## LaZnGa (space group Ima2, #46)
DFT (PBEsol) results
formation energy: -0.54 eV/atom

## Hf2Cr2AlC3 (space group P63/mmc, #194)
r2SCAN meta-GGA results
remark: doubtful: it includes the strain energy of another functional's geometry
formation energy: -0.57 eV/atom

## NiAu5In4 (space group C2/m, #12)
PET-OMat-S (machine-learned potential) results
formation energy: -0.18 eV/atom

## Zr2NbPtS8 (space group Imm2, #44)
r2SCAN+D3(BJ)-ATM results
formation energy: -1.18 eV/atom

## SrScAgSSe2 (space group Cmcm)
SevenNet-0 (machine-learned potential) results
formation energy: -1.44 eV/atom

## Nd2Ru2Al2C (space group C2/m)
PET-OMat-S (machine-learned potential) results
formation energy: -0.50 eV/atom

## Lu4SiSe3 (space group I4/mmm, #139)
PET-OMat-S (machine-learned potential) results
formation energy: -1.47 eV/atom

## Co2Sn3Pb (space group Pn-3m, #224)
DFT-LDA results
remark: doubtful: it includes the strain energy of another functional's geometry
formation energy: -0.03 eV/atom

## Y6Al2O (space group Fm-3m, #225)
MACE-MPA-0 (machine-learned potential) results
formation energy: -0.83 eV/atom

## Zn3Sb2 (space group C2/m)
DFT (PBEsol) results
formation energy: 0.05 eV/atom
measured: Zn3Sb2 (phase not stated): formation enthalpy -30.5 kJ/mol (298 K)

## HfSb (space group P63/mmc, #194)
PET-OMat-S (machine-learned potential) results
formation energy: -0.40 eV/atom

## CdCrF6 (space group R-3, #148)
DFT (PBEsol) results
formation energy: -2.34 eV/atom

## VMnGaC (space group P-3m1, #164)
r2SCAN meta-GGA results
formation energy: -0.42 eV/atom

## CsRbBi3 (space group Fmmm)
r2SCAN meta-GGA results
formation energy: -0.41 eV/atom

## ReW3O12 (space group Im-3m)
HSE06 hybrid DFT results
remark: doubtful: it includes the strain energy of another functional's geometry
formation energy: -1.92 eV/atom

## CuHf (space group Pm-3m, #221)
r2SCAN meta-GGA results
formation energy: -0.08 eV/atom

## CsTlF2 (space group Amm2, #38)
HSE06 hybrid DFT results
formation energy: -2.20 eV/atom

## Sn2SiSSe5 (space group P3m1, #156)
mBEEF results
remark: doubtful: it includes the strain energy of another functional's geometry
formation energy: -0.26 eV/atom

## Li4Ag3 (space group I4/mmm, #139)
OFR2 results
remark: doubtful: it includes the strain energy of another functional's geometry
formation energy: -0.14 eV/atom

## Pb2BiNbO6 (space group C2/m)
SevenNet-0 (machine-learned potential) results
formation energy: -1.67 eV/atom

## SnGe7 (space group P-4m2)
DFT (PBEsol) results
formation energy: 0.02 eV/atom

## NpRh2Ge2 (space group I4/mmm, #139)
SevenNet-l3i5 (machine-learned potential) results
formation energy: -0.55 eV/atom

## Co4Cu3 (space group I4/mmm, #139)
DFT (PBEsol) results
formation energy: 0.10 eV/atom

## Li2MgF4 (space group Cmmm, #65)
r2SCAN meta-GGA results
formation energy: -3.43 eV/atom

## VNbO5 (space group P4/nmm)
DFT-LDA results
remark: doubtful: it relaxed to a cell whose proportions differ from the given one's by over 8%
formation energy: -2.66 eV/atom

## Cu4CdHgSn2Se4Te4 (space group Amm2, #38)
vdW-DF2 results
remark: doubtful: it includes the strain energy of another functional's geometry
formation energy: -0.17 eV/atom

## Hg2CdTe3 (space group I4/mmm, #139)
HSE06 hybrid DFT results
formation energy: -0.17 eV/atom

## Ge5S7 (space group C2/m, #12)
r2SCAN meta-GGA results
formation energy: -0.23 eV/atom

## Sr2Ti3O8 (space group C2/m, #12)
DFT (PBEsol) results
formation energy: -3.22 eV/atom

## BiAs7S12 (space group Pm, #6)
rVV10 results
remark: doubtful: the reference from which the result counts may be unsound
formation energy: -0.25 eV/atom

## TiRuPd2Si5 (space group P3m1, #156)
r2SCAN-L results
remark: doubtful: it includes the strain energy of another functional's geometry
formation energy: -0.22 eV/atom

## ZrTiSn2Se2 (space group P4mm, #99)
PBEsol+SOC results
remark: doubtful: it includes the strain energy of another functional's geometry
formation energy: -0.73 eV/atom